{"formula": "bare Si(100), with buckled dimers (p(2×2))", "case": "etch step SF6(g) → 3 F (each on 1 Si) + SF3 (on 1 Si) (SF6 breaking its S-F bond), 1.18 nm² cell", "xc": "r2SCAN+rVV10", "remark": "not checked against measurements", "pre-reaction adsorption energy, negative for a bound state [eV]": -0.26, "energy of reaction, separated reactants to product [eV]": -8.37}
{"formula": "(101) surface of α-cristobalite SiO2 with a single-silanol density of 4.9 nm⁻²", "case": "etch step (*O)2SiF2 + CHF3(g) → (*O)SiF3 + *OCHF2 (CHF3 breaking the Si-O back bond; once the site has reacted with 1 HF), 1.63 nm² cell", "xc": "HSE06-D3(BJ)//r2SCAN+rVV10", "remark": "not checked against measurements", "pre-reaction adsorption energy (negative = favorable) [eV]": -0.23, "relative energy of the product (separated reactants = 0) [eV]": 0.13, "reaction energy ΔE at the best site identified (product minus isolated reactants) [eV]": -0.01}